HSE06 hybrid DFT gives CoNi12Cu3 (No. 123) a theoretical band-gap energy of 0.00 eV.
r2SCAN meta-GGA gives BaTeCl6 (No. 5) an E_form of -1.49 eV per atom.